Calculated properties

According to r2SCAN+rVV10 on rescaled r2SCAN geometries, interstitial phosphorus (Pᵢ) diffusion in TaN (P-6m2) (at rest P takes a site of N and pushes that atom out) (remark: not checked against measurements; the small cell strains the interstitial, raising its energy; the small cell strains the saddle, raising its energy; a lower path may have been missed) has a diffusion barrier in the (001) plane without zero-point correction of 3.88 eV and a diffusion barrier in the (001) plane with r2SCAN zero-point correction of 3.86 eV.